Calculated properties

[DFT-r2SCAN] Ba4Sn11RuO16 (P1), (010) surface: surface energy per unit area = 0.35 J/m2
[DFT-r2SCAN] KNaMg3O4 (P-1), (010) surface: surface energy per unit area = 0.82 J/m2
[DFT-PBEsol] Co2NiGe2 (Pmma), (112) surface, spin-unpolarized: surface energy per unit area = 2.19 J/m2
[DFT-r2SCAN] Fe2Co (I4/mmm), (213) surface: surface energy per unit area = 2.90 J/m2
[r2SCAN+rVV10] tetragonal CsPb2Cl5 (I4/mcm), (114) surface: surface energy per unit area = 0.31 J/m2
[DFT-r2SCAN] Fe3GaSi2 (P6/mmm), (10-10) surface: surface energy per unit area = 1.83 J/m2
[DFT-r2SCAN] Ta4GaC3 (P6_3/mmc), (10-10) surface: surface energy per unit area = 2.31 J/m2
[r2SCAN+rVV10] LaRh3Ge2 (P6/mmm), (20-21) surface: surface energy per unit area = 1.69 J/m2
[DFT-r2SCAN] Ba24MnZr5O36 (P-3), (10-11) surface: surface energy per unit area = 0.77 J/m2
[r2SCAN+rVV10] AuSc3O6 (P-1), (110) surface: surface energy per unit area = 1.06 J/m2
[DFT-r2SCAN] La5Ru2 (C2/c), (111) surface: surface energy per unit area = 0.73 J/m2
[DFT-r2SCAN] Na2Nd2PtO6 (C2), (11-1) surface (remark: may be polar): surface energy per unit area = 1.51 J/m2
[DFT-r2SCAN] Mg5Rh14B10 (Fmmm), (110) surface: surface energy per unit area = 1.80 J/m2
[r2SCAN+rVV10] Ca2PO3N (Pnma), (011) surface: surface energy per unit area = 1.19 J/m2
[DFT-r2SCAN] PrPd2Cu3 (Imm2), (013) surface: surface energy per unit area = 1.45 J/m2
[DFT-r2SCAN] Bi4ZnO9 (P2/c), (010) surface: surface energy per unit area = 0.43 J/m2